Computed values

Crystal  Symmetry  System  Theory  Remark  Magnetic moment [μB/atom]  lab value
Co2LiCuO8  Immm, No. 71  -  PBE  -  0.4  -
MnAu2(001) slab  I4/mmm, No. 139  17.2 Å thin film  PBEsol  -  1.4  -
hcp cobalt metal  P63/mmc, No. 194  -  PBEsol  -  1.6  saturation moment per atom = 1.72 μB (bulk)
MnFeGe4  -  (100)-cut slab, thickness of about 9 Å, with substitution of the outermost Ge by Si  PBE  -  0.5  -
CoAgAl2(110) slab  P4/mmm, No. 123  4.0 Å thin film  PBEsol  -  0.1  -
Ti2CrN3  Immm, No. 71  -  PW91  -  0.3  -
L12 Ni3Fe  -  -  PBEsol  -  1.2  saturation moment per atom = 1.2 μB (Cu3Au type, 0 K, ordered state)
MoGeO4  Cmmm, No. 65  -  r2SCAN  not the ground state  0.2  -
BiVP2Br2  Pm, No. 6  -  r2SCAN  -  0.1  -
fcc Fe  Fm-3m  (001) surface, 5.2 Å film  PBEsol  not the ground state  2.7  -
TiFeSb4  I422, No. 97  -  WC  -  0.4  -
FeCoNi2(110) slab  P4mm, No. 99  6.9 Å thin film  PBEsol  -  1.4  -
MnTiSb2  P-3m1, No. 164  -  LDA  -  0.8  -
Cu3RhCo2Al6  Cmmm  -  vdW-DF2  doubtful  0.1  -
Fe4SnSi3  R3, No. 146  -  PBE+rVV10L  -  0.5  -
Mn3Sn  P63/mmc  -  PW91  -  1.3  -
Ni (nickel)  -  (001) surface, 5.2 Å thin film  PBEsol  -  0.7  -
CrSeTe  P3m1, No. 156  free-standing 2D crystal, 1-layer-thick film  PBEsol  -  0.8  -
Hf2TiVO8  C222, No. 21  -  LDA  -  0.1  -
CoFe  R-3m, No. 166  -  PBEsol  -  2.3  CoFe (Pm-3m): saturation moment per atom = 2.4 μB (nearly complete atomic order)
L10 NiFe(110) slab  P4/mmm, No. 123  8.7 Å thin film  PBEsol  -  1.7  -
VGaO3  R-3  -  AM05  -  0.4  -
CrTiHfN3  I4mm  (110) surface, 4.3 Å film  PBEsol  -  0.3  -
NiBr2 (nickel dibromide)  R-3m, No. 166  free-standing 2D crystal, 2L  HSE03  -  0.7  -
Hf3CrN4  P4/mmm, No. 123  -  r2SCAN  -  0.4  -
MgCoF4  Cmmm, No. 65  -  PBEsol  -  0.5  -
NiAg  P-6m2  -  LDA  doubtful  0.2  -
MnFe3  R-3m, No. 166  -  LDA  -  1.7  -
CdNiO2  P3m1, No. 156  -  PBE  -  0.5  -
NbMnGe  P-62m  (10-10) surface, 5.5 Å film  LDA  -  0.4  -
TiNbO4  P-421m, No. 113  -  HSE06  -  0.2  -
CrMnTe2(11-20) slab  R3m, No. 160  4.4 Å thin film  PBE  -  2.2  -